crystal  symmetry  case  theory  remark  result
monoclinic Al4O7Zn  C2/c  neutral vacant O site (site 1 of 4), supercell of 48 atoms  r2SCAN+rVV10  -  calculated widest gap near the Fermi level 2.788 eV; calculated gap between filled and empty levels 2.788 eV
tetragonal CoGa2Ni5  I4/mmm  -  SCAN  doubtful: it includes the strain energy of another functional's geometry  formation energy -0.24 eV/atom
rhombohedral In6Sn(11-20) surface  R-3  d_slab = 14.0 Å  MGGAC  doubtful  density of states within about 0.2 eV of the Fermi level 0.369 states/eV per atom
HfTa2Al2  P4/mbm  -  DFT-PBEsol  -  formation energy -0.23 eV/atom
orthorhombic RhSiTi(100) surface  Pnma  d_slab = 9.3 Å  DFT-r2SCAN  -  density of states within about 0.2 eV of the Fermi level 0.623 states/eV per atom
fergusonite LuNbO4  C2/c  Pt substituting for Lu, 1 in 4  DFT-HSE06  -  substitution energy 11.07 eV
2H-Te2W  P63/mmc  substitutional Sc on the W site, substitution level 1/8  DFT-HSE06  doubtful  net spin moment of the cell 1 μB; largest spin moment on one atom 0.234 μB
tetragonal Br2HK(100) surface  I4/mcm  d_slab = 7.3 Å  DFT-r2SCAN  -  surface energy 0.10 J/m2